Simulation summary

According to HSE06, C₁₁H₁₄N₂O₃ (P1) has a theoretical Eg^dir of 3.45 eV and a theoretical Eg (with SOC) of 3.44 eV.
According to r2SCAN, green phase BaDy₂CuO₅ has an electron DOS effective mass of 12 m0, a 300 K effective density of conduction-band states NC of 1e+21 per cm³, an energy difference from the first conduction band to the next with the same spin of 0.00 eV, a valence-band hole effective mass of 15 m0, a hole density-of-states effective mass of 13 m0 and a 300 K effective density of valence-band states NV of 1.2e+21 per cm³.
According to r²SCAN+rVV10, SrSn₂Br₆·5H₂O (C2/c) has a shear elastic modulus of 8.8 GPa, an elastic modulus (E) of 22.8 GPa, a Poisson's coefficient ν of 0.30, a D_calc of 3.76 g/cm^3, an inverse volume compressibility of 18.8 GPa and a universal anisotropic index of 0.47.
According to r2SCAN, ScRh2Si3 (I4/mmm) has an electric field gradient (EFG) Vzz at scandium nuclei of 1.19 ×10²¹ V/m², a scandium electric field gradient (EFG) asymmetry parameter of 0.00, a magnitude of e²qQ/h at the Sc site of 6.34 MHz and a highest pure quadrupole resonance frequency of scandium of 1.36 MHz.
According to HSE06, beta-LuBO₃ has a theoretical Eg^dir of 7.34 eV and a theoretical Eg (with SOC) of 6.93 eV.
According to r2SCAN, Ti₄FePt₅ (P4/mmm) has a density of states at the Fermi energy of 0.82 per eV per atom.
At the r2SCAN level, Ag₃NpSe₄ (C2/m) shows a spontaneous magnetization of 0.18 T and a spin polarization ratio at the Fermi level of 3 %.
At the r2SCAN level, Ti₃Nb₃Al₂ (Pmmm) shows a volume-specific absorption cross-section σ_abs/V of a small sphere in H₂O (400–700 nm) of 12 μm²/μm³ and a volume-specific absorption cross-section σ_abs/V of a small sphere in H₂O (700–1350 nm) of 3.9 μm²/μm³.
According to r2SCAN, LaC₆N₉ (Cmcm) has a non-SOC r2SCAN band gap of 4.11 eV.
According to r2SCAN, TiFe₄Zn (F4̄3m) has a spontaneous magnetization of 1.15 T and a spin polarization ratio at the Fermi level of -69 %.
At the r2SCAN level, AgIn₅Ga₂ (Cmcm) shows a ρ × λ (worst axis) of 14.0 ×10⁻¹⁶ Ω m².
At the r2SCAN level, PuNi3-type YIr₃ shows a color coordinate L* of 83, a redness (a*) of 1, a b* of 4 and a C* of 4.